an O vacancy with added 2 H near the interface of amorphous Al2O3 on amorphous InGaZn4O7, 2.2 Å into the amorphous InGaZn4O7 from interface 1 by DFT (r2SCAN) (remark: one site in one model; a lower structure may be missing; the passivant doesn't stay bonded at the defect; includes a wider rearrangement of the stack; not checked against measurements) => binding energy of 2 H atoms relative to separate interstitials 6.9 Å into amorphous InGaZn$_{4}$O$_{7}$ (positive if bound), Fermi level at the amorphous InGaZn$_{4}$O$_{7}$ valence-band edge -1.31 eV, binding energy relative to 2 separated H interstitials 6.9 Å deep in amorphous InGaZn$_{4}$O$_{7}$ (positive for binding), with the Fermi level at the a-InGaZn$_{4}$O$_{7}$ midgap -1.31 eV